DFT results

We ran DFT (r2SCAN) on Sr3InN3 (P63/m) and found that its electronic permittivity is 6.70, its ionic permittivity is 9.34, its refractive index is 2.59, its birefringence is 0.450, its reflectance below the gap is 0.196 and its electronic polarisability is 22.4 Å³ per formula unit.